Simulation summary

Tl₂CdSe₄ (space group I4̄, #82) by r2SCAN+rVV10 → shortest Cd–Se distance 2.65 Å, shortest Tl–Se distance 2.67 Å
SrAl3 (space group P63/mmc) by DFT (r2SCAN) → principal EFG component Vzz at the Sr site -1.23 ×10²¹ V/m², EFG asymmetry parameter η at the Sr site 0.00, magnitude of the Sr quadrupole coupling constant 9.05 MHz, highest-frequency Sr NQR line 1.51 MHz, principal EFG component Vzz at the Al site -0.35 ×10²¹ V/m², EFG asymmetry parameter η at the Al site 0.84
TlCdVCl₆ (space group C2/c, #15) by hybrid DFT (HSE06) → computed smallest valence-to-conduction band separation at the same k-point 2.67 eV, computed Eg^SOC 2.66 eV
RuRhPt6 (space group C2/m) by DFT (r2SCAN) → Ru 4d partial density of states at the Fermi level per eV per Ru atom 1.84, Rh 4d partial density of states at the Fermi level per eV per Rh atom 1.65, Pt 5d partial density of states at the Fermi level per eV per Pt atom 1.09